With DFT-HSE06, we obtain for V_O defect in the interface region of a-HfO2 on a-SiO2 (0.8 Å into the amorphous SiO2 from interface 1) (remark: one site in one model; a nearby site is lower; a lower state of another sort isn't counted; includes a wider rearrangement of the stack; an unsure charge correction; this method missed its lab check) an ε(0/-2) − E_VBM, a-HfO2 of 5.33 eV.